Calculated properties

Task: estimate the DFT-r2SCAN result for the (11-24) surface of Sc4TlAl in P-6m2.
Answer: electron work function 3.7 eV

Q: What does DFT-r2SCAN give for orthorhombic Y3Rh in Pnma (treated as non-magnetic)?
A: The bulk modulus is 56 GPa.